- OsO2 (P42/mnm), neutral O vacancy, 24-atom cell: r2SCAN mean radial shift ⟨Δr⟩ of the defect's first neighbours (negative if inward) -0.072 Å, largest host-atom relaxation distance 0.080 Å
- GeSi4C4Sn (Cm), neutral C vacancy (site 2 of 4), 30-atom cell: PBEsol mean radial shift ⟨Δr⟩ of the defect's first neighbours (negative if inward) -0.044 Å, largest host-atom relaxation distance 0.446 Å
- CsHgF3 (P4/mmm), neutral F vacancy (site 1 of 2), under +2% of biaxial strain in the (001) plane, 30-atom cell: PBE mean radial shift ⟨Δr⟩ of the defect's first neighbours (negative if inward) 0.020 Å, largest host-atom relaxation distance 0.288 Å
- distrontium cuprate (Immm), neutral V_Sr defect, supercell size: 30 atoms: PBE mean radial shift ⟨Δr⟩ of the defect's first neighbours (negative if inward) 0.181 Å, largest host-atom relaxation distance 0.206 Å
- Pd5Sr (P6/mmm), neutral V_Pd defect (6-fold site), supercell size: 36 atoms: LDA mean radial shift ⟨Δr⟩ of the defect's first neighbours (negative if inward) -0.068 Å, largest host-atom relaxation distance 0.155 Å
- GaAlN2 (Pm), neutral N vacancy (site 3 of 8), 32-atom cell: PBEsol mean radial shift ⟨Δr⟩ of the defect's first neighbours (negative if inward) -0.074 Å, largest host-atom relaxation distance 0.091 Å
- 2H-MoSSe, neutral Mo_S defect, supercell size: 24 atoms: rev-vdW-DF2 mean radial shift ⟨Δr⟩ of the defect's first neighbours (negative if inward) -0.058 Å, largest host-atom relaxation distance 0.080 Å
- α-gallium nitride, neutral V_N defect, supercell size: 36 atoms: PBE mean radial shift ⟨Δr⟩ of the defect's first neighbours (negative if inward) -0.048 Å, largest host-atom relaxation distance 0.051 Å
- TaNbCo6 (P4/mmm), neutral Nb vacancy, 32-atom cell: PBE mean radial shift ⟨Δr⟩ of the defect's first neighbours (negative if inward) -0.099 Å, largest host-atom relaxation distance 0.113 Å
- NiPd (P-6m2), neutral V_Ni defect, supercell size: 36 atoms: PBEsol mean radial shift ⟨Δr⟩ of the defect's first neighbours (negative if inward) -0.007 Å, largest host-atom relaxation distance 0.073 Å
- ordered Si0.5Ge0.25Sn0.25 (P3m1), neutral Sn_Ge defect, supercell size: 36 atoms: r2SCAN mean radial shift ⟨Δr⟩ of the defect's first neighbours (negative if inward) 0.133 Å, largest host-atom relaxation distance 0.146 Å
- AuMn2NiSb2 (R3m), neutral Sb_Au defect, supercell size: 24 atoms: PBEsol mean radial shift ⟨Δr⟩ of the defect's first neighbours (negative if inward) 0.075 Å, largest host-atom relaxation distance 2.680 Å
- ordered Ge0.5Si2.5N4 (I-4), neutral Ge_Si defect (site 2 of 2), supercell size: 28 atoms: PBEsol mean radial shift ⟨Δr⟩ of the defect's first neighbours (negative if inward) 0.089 Å, largest host-atom relaxation distance 0.090 Å
- MnFeNi (P3m1), neutral Ni vacancy, 27-atom cell: PBEsol (remark: doubtful) mean radial shift ⟨Δr⟩ of the defect's first neighbours (negative if inward) -0.014 Å, largest host-atom relaxation distance 0.034 Å
- GeO8SiZr2 (Cmm2), neutral V_O defect (site 4 of 4), supercell size: 24 atoms: PBE mean radial shift ⟨Δr⟩ of the defect's first neighbours (negative if inward) -0.081 Å, largest host-atom relaxation distance 0.732 Å
- 2H-molybdenum disulfide, neutral V_S defect, supercell size: 24 atoms: PBE+D3(BJ) mean radial shift ⟨Δr⟩ of the defect's first neighbours (negative if inward) -0.026 Å, largest host-atom relaxation distance 0.038 Å
- GaO3Sc (R32), neutral V_Sc defect, supercell size: 40 atoms: PBEsol mean radial shift ⟨Δr⟩ of the defect's first neighbours (negative if inward) 0.211 Å, largest host-atom relaxation distance 0.403 Å
- Zr3CN (R3c), neutral N vacancy, 30-atom cell: r2SCAN mean radial shift ⟨Δr⟩ of the defect's first neighbours (negative if inward) 0.080 Å, largest host-atom relaxation distance 0.095 Å
- ordered AlSb0.75P0.25 (P-43m), neutral V_Al defect, supercell size: 32 atoms: PBEsol mean radial shift ⟨Δr⟩ of the defect's first neighbours (negative if inward) -0.299 Å, largest host-atom relaxation distance 0.388 Å
- ordered Ga0.8Al0.2As (Cm), neutral V_Ga defect (site 4 of 4), supercell size: 30 atoms: PBE mean radial shift ⟨Δr⟩ of the defect's first neighbours (negative if inward) -0.219 Å, largest host-atom relaxation distance 0.258 Å
- wurtzite magnesium oxide (P63mc), neutral V_Mg defect, supercell size: 36 atoms: PBEsol mean radial shift ⟨Δr⟩ of the defect's first neighbours (negative if inward) 0.231 Å, largest host-atom relaxation distance 0.317 Å
- ordered PdTe0.5Se1.5 (Pc), neutral V_Pd defect (next to 4 Se and 2 Te), supercell size: 24 atoms: rev-vdW-DF2 mean radial shift ⟨Δr⟩ of the defect's first neighbours (negative if inward) -0.024 Å, largest host-atom relaxation distance 0.106 Å
- AlAs2B2P (P3m1), neutral B_P defect (site 1 of 2), supercell size: 48 atoms: PBEsol mean radial shift ⟨Δr⟩ of the defect's first neighbours (negative if inward) -0.174 Å, largest host-atom relaxation distance 0.195 Å
- C3GeSi8 (P3m1), neutral V_C defect (site 2 of 3), supercell size: 36 atoms: PBEsol mean radial shift ⟨Δr⟩ of the defect's first neighbours (negative if inward) -0.219 Å, largest host-atom relaxation distance 1.459 Å